Calculated properties

With PBEsol, we obtain for Ni2CoMn [P4/mmm, tetragonal] a density of states within about 0.4 eV of the Fermi energy of 1.380 states/eV per atom, a spin polarisation near the Fermi level of 19.04 %, a highest spin moment of any atom of 2.618 Bohr magnetons, an E_MAE (easy axis > 0) of 0.024 meV per atom, a magnetocrystalline anisotropy energy density (positive for an easy axis) of 0.359 MJ/m³ and an orbital contribution to the magnetic moment of the most magnetic element of 0.028 Bohr magnetons. Calculations on Ti4CO2N [P4/mmm, tetragonal] ((1,1) superlattice) with LAK yield a density of states within about 0.4 eV of the Fermi energy of 0.508 states/eV per atom. Calculations on LaCoGa2Bi [P4/mmm] with HSEsol yield a density of states within about 0.4 eV of the Fermi energy of 0.461 states/eV per atom, a Hill shear modulus of 30.87 GPa, an E_Hill of 82.10 GPa, a second-order elastic constant C11 of 164.2 GPa, a second-order elastic constant C12 of 56.57 GPa and a second-order elastic constant C13 of 37.01 GPa. With PBEsol, we obtain for CuRuSc2 [Fm-3m, cubic] a density of states within about 0.4 eV of the Fermi energy of 0.534 states/eV per atom. Calculations on Ru2Pt5Pd5 [Pmmm, orthorhombic] ((1,1) superlattice) with PBEsol yield a density of states within about 0.4 eV of the Fermi energy of 1.473 states/eV per atom. Calculations on SnCr6Ge [P-6m2, hexagonal] ((1,1) superlattice) with MGGAC yield a density of states within about 0.4 eV of the Fermi energy of 0.892 states/eV per atom. With LDA, we obtain for cubic VC a density of states within about 0.4 eV of the Fermi energy of 0.535 states/eV per atom. Calculations on Al2NiLu [Cmcm, orthorhombic] with PBEsol yield a density of states within about 0.4 eV of the Fermi energy of 0.429 states/eV per atom. Calculations on Pt4CaSrSb4 [P4mm, tetragonal] ((1,1) superlattice) with r2SCAN+rVV10 yield a density of states within about 0.4 eV of the Fermi energy of 0.451 states/eV per atom. Calculations on CrMn [P4/nmm, tetragonal] ((4,4) superlattice) with r2SCAN yield a density of states within about 0.4 eV of the Fermi energy of 1.094 states/eV per atom. Calculations on AlInZr2 [Cmmm, orthorhombic] with HSE06 yield a density of states within about 0.4 eV of the Fermi energy of 0.527 states/eV per atom. Calculations on AgAl [P-3m1, trigonal] ((2,2) superlattice) with r2SCAN yield a density of states within about 0.4 eV of the Fermi energy of 0.268 states/eV per atom, a Hill shear modulus of 29.52 GPa, an E_Hill of 80.56 GPa, a Poisson's ratio (Voigt–Reuss–Hill average) of 0.365, a vL (polycrystal) of 4.524 km s⁻¹ and an isotropic aggregate VS of 2.088 km s⁻¹. With LAK, we obtain for VTiB2 [Pmc21, orthorhombic] ((1,1) superlattice) a density of states within about 0.4 eV of the Fermi energy of 0.390 states/eV per atom. Calculations on SnIr3 [Pm-3m, cubic] with LDA yield a density of states within about 0.4 eV of the Fermi energy of 1.041 states/eV per atom. With mBEEF, we obtain for Au4AgIn [Cmmm] a density of states within about 0.4 eV of the Fermi energy of 0.288 states/eV per atom. With SCAN, we obtain for Zn2VS4 [I-4] a density of states within about 0.4 eV of the Fermi energy of 0.247 states/eV per atom, a spin polarisation near the Fermi level of 99.98 % and a highest spin moment of any atom of 1.086 Bohr magnetons.